At the r2SCAN level, GaCuMg14 (space group P-6m2, No. 187) shows a stiffness coefficient c11 of 79.1 GPa, a stiffness coefficient c12 of 29.3 GPa, a stiffness coefficient c13 of 23.4 GPa, a stiffness coefficient c33 of 83.8 GPa and a stiffness coefficient c44 of 22.3 GPa.
At the r2SCAN level, Ga3Y2Ge2 (space group C2/m, No. 12) shows a width of the hyperbolic region of 0.00 eV and a mean interband ε″ (800–2500 nm) of 43.
At the r2SCAN level, RuSi (space group Pnma, No. 62) shows a nearest-neighbour Ru–Si distance of 2.44 angstrom.
At the r2SCAN level, Ga3Pt12Mo (space group P4/mmm, No. 123) shows a shear modulus G of 81.9 GPa, an elastic modulus of 221 GPa, a Poisson ratio of 0.35, a volumetric mass density of 18.3 g/cc, a B of 243 GPa and an elastic anisotropy index Aᵁ of 0.14.